When O vacancy near the amorphous ZrO2/amorphous Al2O3 interface (0.6 Å into the a-ZrO2 layer from interface 1, bonded to 3 Zr, EF at EV(a-ZrO2), reference: O2 molecules) is calculated with r²SCAN (remark: one site in one model; not converged with the cell's size; a lower structure may be missing; not checked against measurements), the formation energy of the +2 charge state is -0.58 eV.